Simulation summary

We ran LAK on r²SCAN geometries on an O atom (bonded to 1 Ga and 3 Zn; 3.60 Å from the defect) at interstitial H (charge -1; as H on metal; nearest metals Zn at 1.6 Å, Zn at 1.6 Å, Ga at 3.0 Å, Zn at 3.5 Å and Zn at 3.6 Å) in amorphous Ga-Zn-O with Ga:Zn = 1:2 (remark: such values missed their lab check; a learned potential made the glass; usually not the lowest form at this charge; includes a lasting rearrangement of the glass) and found that its ¹⁷O quadrupolar coupling constant C_Q is -2.63 MHz.

When an O atom (bonded to 3 In and 1 Zn; 3.04 Å from the defect) at an O vacancy (charge 0; the missing O was bonded to 1 In and 2 Zn; nearest metals Zn at 1.6 Å, Zn at 1.6 Å, In at 1.8 Å, In at 3.1 Å and In at 3.6 Å) in amorphous In-Zn-O with In:Zn = 5:1 is calculated with r2SCAN (remark: such values missed their lab check; a learned potential made the glass), the ¹⁷O quadrupolar coupling constant C_Q is -2.61 MHz and the asymmetry ηQ of the quadrupole coupling tensor is 0.42.

When an O atom (bonded to 1 In, 1 Ga and 1 Zn; 2.87 Å from the defect) at an O vacancy with one H 3.5 Å away (charge -1; as H on metal; the missing O was bonded to 3 In and 1 Ga; the metals nearest to the vacant site are In at 1.6 Å, In at 1.8 Å, In at 2.2 Å, Zn at 3.5 Å and Ga at 3.6 Å) in amorphous InGaZnO4 is calculated with r2SCAN (remark: such values missed their lab check; a learned potential made the glass; metals trap two of the electrons, and in HSE06 such forms are almost never as stable as charge +1), the ¹⁷O quadrupolar coupling constant C_Q is 3.89 MHz and the asymmetry ηQ of the quadrupole coupling tensor is 0.20.

We ran LAK on r²SCAN geometries on an O atom (bonded to 2 In and 2 Zn; 3.63 Å from the defect) at interstitial H (charge +1; as a hydroxyl; nearest metals In at 2.6 Å, Ga at 2.6 Å, In at 2.7 Å, In at 3.1 Å and In at 3.2 Å) in amorphous indium gallium zinc oxide with an atomic ratio of In:Ga:Zn = 2:1:3 (remark: such values missed their lab check; a learned potential made the glass; includes a lasting rearrangement of the glass; the sign means little, as η is near 1) and found that its ¹⁷O quadrupolar coupling constant C_Q is 1.70 MHz.

When an O atom (bonded to 2 Ga and 1 Zn; 2.53 Å from the defect) at an O vacancy holding two H (charge +2; as one H on metal and a hydroxyl; the missing O was bonded to 2 Ga and 1 Zn; nearest metals Ga at 1.8 Å, Ga at 1.9 Å, Zn at 2.6 Å, Ga at 2.9 Å and Ga at 3.7 Å) in amorphous In-Ga-Zn oxide (In:Ga:Zn = 1:4:1) is calculated with HSE06 on r²SCAN geometries (remark: such values missed their lab check; a learned potential made the glass), the ¹⁷O quadrupolar coupling constant C_Q is 5.59 MHz.

When an O atom (bonded to 3 Ga at 1.87 to 1.95 Å) in amorphous Ga-Zn oxide (Ga:Zn = 1:1) (defect-free, quenched sample 5) is calculated with HSE06 on r²SCAN geometries (remark: such values missed their lab check; a learned potential made the glass), the ¹⁷O quadrupolar coupling constant C_Q is 5.87 MHz.

We ran r2SCAN on an O atom (bonded to 1 Ga and 2 Zn; 2.95 Å from the defect) at an O vacancy (charge 0; the missing O was bonded to 1 Ga and 3 Zn; nearest metals Ga at 1.6 Å, Zn at 1.7 Å, Zn at 2.6 Å, Zn at 2.8 Å and Ga at 3.2 Å) in amorphous Ga-Zn-O with Ga:Zn = 1:5 (remark: such values missed their lab check; a learned potential made the glass) and found that its ¹⁷O quadrupolar coupling constant C_Q is 4.59 MHz and its asymmetry ηQ of the quadrupole coupling tensor is 0.46.

When an O atom (bonded to 1 Ga and 2 Zn at 1.83 to 2.00 Å) in amorphous Ga-Zn oxide (Ga:Zn = 2:1) (defect-free, quenched sample 4) is calculated with r2SCAN (remark: such values missed their lab check; a learned potential made the glass), the ¹⁷O quadrupolar coupling constant C_Q is -3.56 MHz and the asymmetry ηQ of the quadrupole coupling tensor is 0.41.

We ran HSE06 on r²SCAN geometries on an O atom (bonded to 1 In and 2 Ga; 2.43 Å from the defect) at interstitial H (charge +1; as a hydroxyl; nearest metals Ga at 2.3 Å, Ga at 2.4 Å, In at 2.5 Å, Ga at 3.0 Å and In at 3.0 Å) in amorphous In-Ga-O with In:Ga = 1:2 (remark: such values missed their lab check; a learned potential made the glass; the sign means little, as η is near 1) and found that its ¹⁷O quadrupolar coupling constant C_Q is 3.15 MHz.

We ran LAK on r²SCAN geometries on an O atom (bonded to 2 In and 2 Zn; 2.61 Å from the defect) at an O vacancy with one H 3.4 Å away (charge -1; as H on metal; the missing O was bonded to 3 In and 1 Zn; the metals nearest to the vacant site are Zn at 1.6 Å, In at 1.9 Å, In at 1.9 Å, In at 2.8 Å and In at 3.4 Å) in amorphous In-Zn-O with In:Zn = 1:1 (remark: such values missed their lab check; a learned potential made the glass; it may ionize in a larger cell; metals trap two of the electrons, and in HSE06 such forms are almost never as stable as charge +1; the sign means little, as η is near 1) and found that its ¹⁷O quadrupolar coupling constant C_Q is -2.75 MHz.

We ran LAK on r²SCAN geometries on an O atom (bonded to 1 In and 2 Ga; to 2 In and 2 Ga without the defect; 3.15 Å from the defect) at an O vacancy (charge +2; the missing O was bonded to 2 In and 1 Ga; nearest metals Ga at 2.1 Å, In at 2.5 Å, In at 2.7 Å, In at 3.1 Å and In at 3.2 Å) in amorphous In-Ga oxide (In:Ga = 3:1) (remark: such values missed their lab check; a learned potential made the glass) and found that its ¹⁷O quadrupolar coupling constant C_Q is 3.85 MHz.

We ran HSE06 on r²SCAN geometries on an O atom (bonded to 4 Zn; 3.63 Å from the defect) at an O vacancy (charge +2; the missing O was bonded to 4 Zn; nearest metals Zn at 2.0 Å, Zn at 2.1 Å, Zn at 2.3 Å, Zn at 2.5 Å and Zn at 3.3 Å) in amorphous In-Zn-O with In:Zn = 1:5 (remark: such values missed their lab check; a learned potential made the glass; includes a lasting rearrangement of the glass) and found that its ¹⁷O quadrupolar coupling constant C_Q is -2.68 MHz.

When an O atom (bonded to 2 In and 2 Zn; 3.44 Å from the defect) at an O vacancy (charge 0; the missing O was bonded to 2 In and 2 Zn; nearest metals In at 1.5 Å, Zn at 1.8 Å, Zn at 2.2 Å, Ga at 3.0 Å and In at 3.1 Å) in amorphous indium gallium zinc oxide with an atomic ratio of In:Ga:Zn = 1:1:4 is calculated with r2SCAN (remark: such values missed their lab check; a learned potential made the glass), the ¹⁷O quadrupolar coupling constant C_Q is -4.11 MHz and the asymmetry ηQ of the quadrupole coupling tensor is 0.60.

When an O atom (bonded to 3 Ga; 2.97 Å from the defect) at an O vacancy (charge +2; the missing O was bonded to 1 In and 2 Ga; nearest metals Ga at 2.1 Å, In at 2.3 Å, Ga at 3.1 Å, Ga at 3.5 Å and In at 3.6 Å) in amorphous In-Ga oxide (In:Ga = 1:5) is calculated with HSE06 on r²SCAN geometries (remark: such values missed their lab check; a learned potential made the glass), the ¹⁷O quadrupolar coupling constant C_Q is 6.53 MHz.

When an O atom (bonded to 3 In and 1 Ga; 3.95 Å from the defect) at an O vacancy holding one H (charge +1; as H on metal; the missing O was bonded to 1 In and 2 Ga; nearest metals Ga at 1.9 Å, In at 2.2 Å, Ga at 2.4 Å, Ga at 2.9 Å and Ga at 3.5 Å) in amorphous In-Ga-O with In:Ga = 1:1 is calculated with LAK on r²SCAN geometries (remark: such values missed their lab check; a learned potential made the glass), the ¹⁷O quadrupolar coupling constant C_Q is -1.54 MHz.

We ran HSE06 on r²SCAN geometries on an O atom (bonded to 4 In; to 3 In without the defect; 2.93 Å from the defect) at an O vacancy (charge +2; the missing O was bonded to 2 In and 2 Zn; nearest metals In at 2.0 Å, In at 2.2 Å, Zn at 2.6 Å, Zn at 2.9 Å and Zn at 3.1 Å) in amorphous In-Ga-Zn oxide (In:Ga:Zn = 3:1:1) (remark: such values missed their lab check; a learned potential made the glass; includes a lasting rearrangement of the glass) and found that its ¹⁷O quadrupolar coupling constant C_Q is 3.92 MHz.